When a surface Hf atom (bonded to 4 F and 4 O; 2.3 Å below the adsorbate-free surface's top heavy atom) beside intact adsorbed AlMe2Cl on fluorinated monoclinic HfO2(-111) with a surface F density of 18.3 × 10¹⁴ cm⁻² (surface concentration Γ = 0.76 nm⁻²) is calculated with PBEsol ΔSCF on r2SCAN+rVV10 geometries (remark: its lab check passed, but had no case like this; the surface is metastable, as it has a lower form; a bond of the surface opens; less sure, as electrons probably drifted into a level that the hole pulls down; less sure for a transition metal in a compound), the Hf 4f7/2 binding energy shift relative to the substrate peak is 1.14 eV. We ran CCSD(T) with a fixed core hole on r2SCAN+rVV10 geometries on a C atom (bonded to 2 H, N and C; one of 2 alike) of gaseous diethylamine (HNEt2) (gas phase, single molecule) and found that its C 1s core-level shift with respect to C bound to 4 H atoms in gaseous CH4 is 0.40 eV. When diffusion of Co along the (11-23)[1-100] symmetric tilt GB in hcp Ru is calculated with RPBE (remark: the same calculation in r2SCAN missed its lab check), the energy of Co in the substitutional position above its ground-state configuration there is 0.00 eV, the excess energy of the Co_Ru–V_Ru defect complex over the most favorable Co state there is 1.46 eV and the ΔE of the Co interstitial or interstitialcy vs. the most stable Co configuration there is 1.00 eV. We ran DD-r2SCAN on Mg on C's site next to a vacancy of C in C (Fd-3m) (net spin 1 μB at charge +1 and 0 μB at charge 0) (remark: the spin is unsure; may be a broken-symmetry spin state; such barriers missed their lab check, and real ones can be far lower) and found that its Marcus barrier for hole capture in charge state 0 is 0.19 eV. When *SiHCl → *SiH + *Cl on the Co/Si-terminated CoSi2(110) facet is calculated with harmonic transition-state theory on rev-vdW-DF2 (remark: this method missed its lab check on barriers), the log10 of the forward rate constant in s⁻¹ at 200 °C is 9.8, the log10 of the forward rate constant in s⁻¹ at 300 °C is 10.3, the log10 of the forward rate constant in s⁻¹ at 400 °C is 10.6 and the log10 of the site-normalized backward rate constant in s⁻¹ at unit coverages, 300 °C is 7.1. We ran r2SCAN+rVV10//rev-vdW-DF2 on the reaction H2O2* → OOH* + H* on Ir(111) precovered with 1.9 (Cp) per nm² (1.61 nm² cell) (remark: the same calculation in rev-vdW-DF2 missed its lab check on clean surfaces' barriers; the layer has a lower arrangement that the search missed; the clean surface's cell may differ in width) and found that its TS energy shift, covered minus clean surface, gas-referenced is -0.18 eV. We ran DFT-HSE06 on N(O)-Ge(Ga) in β-Ga2O3 (C2/m) (lowest-energy structure taken separately for each charge) (remark: the supercell may bias an open shell's anisotropy; not checked against measurements) and found that its lowest principal value of the force dipole tensor at defect charge q = +1, Fermi level at the top of the valence band (positive when it dilates the crystal) is -1.9 eV, its elastic dipole P_mid (intermediate eigenvalue, positive for outward expansion of the crystal), charge +1, EF = VBM is 1.9 eV and its largest eigenvalue of the defect force-dipole tensor at charge +1, with the Fermi level at the valence band edge (positive when the defect expands the lattice) is 2.8 eV. We ran DFT-r2SCAN on S at the Σ11 (113)[1-10] symmetric tilt grain boundary in fcc Au (most stable site, one solute atom per 0.71 nm²) and found that its smallest S-Au spacing around the S solute is 2.46 angstrom, its Bader charge of the sulfur solute is -0.35 e and its Voronoi volume VV of solute S is 18.7 Å^3. We ran r2SCAN+rVV10 on the reaction O2 → O* + O* (dissociative adsorption) on bare Ta(110) surface (lateral cell area of 1.23 nm²) and found that its zero-point energy correction to the reaction energy from the separated reactants to the product is 0.06 eV. We ran r2SCAN+rVV10 on H at an S vacancy near the interface of hexagonal BN with monolayer MoS2 (distance to interface 1 = 1.5 Å, in 1L-MoS2) (remark: one site in one model; includes a wider rearrangement of the stack; a broken-symmetry spin state; not checked against measurements) and found that its Eb(H) at constant q = -1 (vs. free H atom, Eb > 0 means bound) is 2.81 eV and its passivation energy relative to a free H atom (positive for binding), EF at the conduction-band edge of monolayer MoS2 is 2.81 eV. When the gas-phase ligand exchange InF3 + SiH2I2 → InF2I + SiH2FI is calculated with ωB97X-D3(BJ), the first reactant's reacting In–F bond length is 1.92 angstrom, the In-F Mayer BO (reacting bond, reactant 1) is 0.91, the In Hirshfeld charge (first reactant) is 0.99 e, the Si–I interatomic distance for the bond undergoing reaction in the second reactant is 2.41 angstrom, the Si–I Mayer bond order in the second reactant (reacting bond) is 1.18 and the Hirshfeld charge of the silicon atom in the second reactant is 0.24 e. When the gas-phase dissociative electron attachment e⁻ + NbCl4(NHtBu) → NbCl4⁻ + NHtBu is calculated with B2GP-PLYP-D3(BJ)//ωB97X-D3(BJ) (remark: not checked against measurements), the thermodynamic threshold (T = 0 K) is 0.39 eV. We ran RPBE + defect scattering theory on interstitial C next to a vacancy of Zr in Zr3Al (Pm-3m) (remark: not checked against measurements; probably only metastable against splitting into two defects) and found that its residual resistivity per atomic percent in the dilute limit is 51.4 μΩ cm per at.%. We ran DFT-HSE06 on O_2Ge≡Si• near the interface of SiO2 on Ge(001) (1.1 Å into the amorphous SiO2 from interface 2, total charge +1, reaction: Si-H → bare Si + H in a nearby bond) (remark: one path at one site in one model; a route with other bond changes is lower; more than one step, with one saddle converged; this method missed its lab check) and found that its transition-state energy relative to the neutral passivated site and a hole at the Ge valence-band maximum is 2.54 eV. We ran DFT-r2SCAN on a Zn atom (bonded to 4 O and 1 H; to 4 O without the defect; 1.94 Å from the defect) at interstitial H (charge -1; as H on metal; nearest metals Zn at 1.7 Å, Zn at 1.9 Å, In at 2.3 Å, Ga at 2.4 Å and Zn at 3.1 Å) in amorphous mixed oxide of indium, gallium and zinc in the atomic proportions 5:1:3 (remark: such values missed their lab check; a learned potential made the glass; usually not the lowest form at this charge) and found that its nuclear quadrupole coupling constant C_Q of ⁶⁷Zn is 21.1 MHz and its electric field gradient asymmetry parameter is 0.75. We ran DFT-r2SCAN on Cr impurity at the Σ5 (210)[001] symmetric tilt grain boundary in face-centered cubic Rh (Rh substitutional site, 3.6 Å off the boundary plane, 1 solute/0.81 nm²) (remark: this method missed its lab check) and found that its solute segregation energy, referenced to a substitutional site in bulk Rh (negative values favour segregation) is 0.01 eV. When N on O's site in amorphous Ga-Zn oxide (Ga:Zn = 2:1) (Fermi level at the conduction band minimum, against ½N2 and ½O2) is calculated with DD-PBE0 (remark: a learned potential made the glass; not checked against measurements, and a related check on crystals missed), the std. dev. of formation energy over sites, q = +1 is 0.35 eV and the std. dev. of formation energy over sites, q = -1 is 0.36 eV. We ran optB88-vdW//rev-vdW-DF2 on the reaction OH* → H* + O* on Ni/Si-terminated NiSi(111) precovered with 13.0 O per nm² (lateral cell area: 1.16 nm²) (remark: the same calculation in rev-vdW-DF2 missed its lab check on clean surfaces' barriers; the layer has a lower arrangement that the search missed; the surface itself rearranges; the layer rearranges into a lower form than its reference; may include a further rebuilding of the surface) and found that its TS energy shift, covered minus clean surface, gas-referenced is -0.19 eV. We ran LDA on r2SCAN+rVV10 geometries on a ferroelectric Pca2_1 HfO2(001) film sandwiched between B-terminated ZrB2(0001) electrodes under short-circuit conditions (8 cation monolayers, single-domain state, abrupt contacts to AlB2-type ZrB2 strained onto the film, P defined relative to centrosymmetric cubic fluorite) (remark: the same calculation in r2SCAN+rVV10 missed its lab check; includes any change in the interface's bonding) and found that its change in the interfacial barrier EC − EF on ferroelectric switching (P away from minus toward the electrode) is -1.06 eV. When an NbOI2-type monolayer of HfOCl2 (relaxed from a polar start) is calculated with DFT-PBEsol (remark: not checked against measurements; it has no polar well), the calculated electronic band gap is 2.40 eV. We ran DFT-HSE06 on interstitial-type H defect near the interface of an orthorhombic HfO2(100) layer on non-crystalline Al2O3 (z = 3.5 Å into a-Al2O3 (z = 0 at interface 1), nearest bonded atoms 1 O at q = +1 and 2 Al at q = -1) (remark: one site in one model; a metastable level; its depth differs with its charge; this method missed its lab check; includes rebonding) and found that its vertical transition level εv(0 → +1) above the orthorhombic HfO2 valence band maximum is 0.57 eV, its structural relaxation energy after vertical charging, q = 0 to q = +1 is 5.20 eV and its offset ΔQ of the potential energy minima in the configuration coordinate diagram, +1/0 is 8.2 amu^½ Å. When Zn migration by the vacancy mechanism in ZrC (Fm-3m) (on Zr's site, paired with a vacancy of Zr) is calculated with DFT-r2SCAN (remark: this method missed its lab check; a lower path may be missing), the Ea for diffusion at constant cv is 1.36 eV. When an In atom (bonded to 6 O; 3.65 Å from the defect) at an O vacancy (charge 0; the missing O was bonded to 2 Ga and 1 Zn; nearest metals Ga at 1.5 Å, Ga at 1.5 Å, Zn at 2.0 Å, Ga at 2.9 Å and Zn at 3.5 Å) in amorphous In-Ga-Zn oxide (In:Ga:Zn = 1:3:2) is calculated with DFT-r2SCAN (remark: not checked against measurements; a learned potential made the glass; with the core hole its sign may differ), the initial-state In 1s core-level binding energy shift relative to the In average in the defect-free film is -0.05 eV and the initial-state contribution to the In 1s binding energy shift, referenced to the same atom with no defect present is 0.02 eV. We ran HSE06 on r2SCAN geometries on an In atom (bonded to 6 O; to 5 O without the defect; 2.53 Å from the defect) at interstitial H (charge -1; as a hydroxyl; nearest metals In at 2.5 Å, In at 2.7 Å, In at 2.8 Å, In at 3.2 Å and In at 3.3 Å) in amorphous mixed oxide of indium, gallium and zinc in the atomic proportions 4:1:1 (remark: such values missed their lab check, which had only other elements; a learned potential made the glass; metals trap two of the electrons, and in HSE06 such forms are almost never as stable as charge +1; includes a lasting rearrangement of the glass) and found that its ¹¹⁵In nuclear quadrupole coupling constant (C_Q) is -194 MHz. We ran DFT-PBEsol on the band of the Si-O stretch of OH bonded to Hf and Si (one mode per cell) at the reacting site after the step O-HfBr3* + H2O → O-HfBr2(OH)* + HBr (earlier: HfBr4 binds at O-H and loses Br as HBr) on hydroxylated (101) face of α-cristobalite SiO2 with 4.9 OH nm⁻² present as single silanols (A_cell = 1.6 nm²) (remark: not checked against measurements; the product may have lower forms; rough, from few k-points) and found that its infrared intensity per cell, sum of the two in-plane polarizations is 290 km/mol. When Ir(Ga) in GaAs (charge +1, spin 1/2, about C3v symmetry, nucleus: As with 4 Ga at 2.45 to 2.46 Å, 6.14 Å from the atom with the most spin, mean of 3 alike) is calculated with DFT-HSE06 (remark: sensitive to the k-mesh; the isotropic part lacks core polarization; in a test radical the isotropic part was over 25% off the all-electron value), the principal HFCC A(⁷⁵As), smallest in magnitude is 36.8 MHz, the ⁷⁵As A-tensor principal value (second largest in magnitude) is 37.7 MHz and the largest-magnitude principal value of the ⁷⁵As hyperfine tensor is 53.4 MHz. When polar o-HfO2 with 6.25% of the cations replaced by La and 1.56% of the O sites left vacant as compensation (film orientation (001), biaxial strain 0%, one Hf30La2O63 SQS, switching path: uniform, via tetragonal) is calculated with r2SCAN+rVV10 (remark: the tetragonal structure is distorted), the average displacement of the anions with respect to the cations is 0.523 angstrom and the average dynamical charge per anion along the switching path is -1.95 e. When the W/o-ZrO2/W stack in short circuit ((001)-oriented Pca2_1 film, (110)-oriented metal) (8 cation planes thick, bcc W strained to fit the film, abrupt single-domain model, polarization counted from cubic fluorite, with 1 O removed for each outermost cation at its top interface, polarized toward the top interface, at the interface that the polarization points toward) is calculated with r2SCAN+rVV10 (remark: not checked against measurements; the film reconstructed here), the d(outermost film cations–first electrode plane) is 2.44 angstrom, the buckling of the first electrode layer is 0.23 angstrom and the net Bader charge on the half of the electrode adjacent to the interface is -5.05 e/nm². We ran ωB97M-V//ωB97X-D3(BJ) on the gas-phase reaction Ru(C2H5)Cp(CO)2 + SiH3OH → Ru(OSiH3)Cp(CO)2 + C2H6 (second reactant: a molecular model of a lone silanol, in its smallest model; surface modeled: silica) (remark: not checked against measurements) and found that its enthalpy change at 298 K from the separated reactants to the singlet activated complex of step 2 of 2 is 73.8 kJ mol⁻¹. When an ordered monolayer of the phosphonic acid C10H6F17O3P (R-PO(OH)2 → RPO3H* + ½ H2, R = 1H,1H,2H,2H-perfluorodecyl) on pristine Ni(111) is calculated with optB88-vdW on rev-vdW-DF2 geometries (remark: not checked against measurements; a small difference, which magnifies errors), the differential reaction energy per molecule from 2.40 to 2.75 molecules/nm² (negative = favorable) is -0.4 eV and the differential reaction energy per molecule from 2.75 to 3.21 molecules/nm² (negative = favorable) is -5.1 eV. When O(P)-Mg(Ga) in GaP (lowest-energy structure taken separately for each charge) is calculated with DD-r2SCAN (remark: not checked against measurements), the lowest principal value of the force dipole tensor at defect charge q = -1, Fermi level at the top of the valence band (positive when it dilates the crystal) is -8.3 eV, the elastic dipole P_mid (intermediate eigenvalue, positive for outward expansion of the crystal), charge -1, EF = VBM is -7.5 eV and the largest eigenvalue of the defect force-dipole tensor at charge -1, with the Fermi level at the valence band edge (positive when the defect expands the lattice) is 3.3 eV. When O occupying a subsurface interstitial site under the tetragonal MoSi2(110) surface with mixed Mo/Si termination (O coverage of 1.9 atoms/nm², most favorable site at most 2.15 Å beneath the surface) is calculated with r2SCAN+rVV10 on rescaled rev-vdW-DF2 geometries (remark: the same calculation in rev-vdW-DF2 missed its lab check on pure metals; a host atom moved far off its site), the energy change on absorbing O from H2O(g) and releasing H2(g) (negative if energetically favourable) is 1.42 eV and the ΔE relative to on-surface O is 2.46 eV.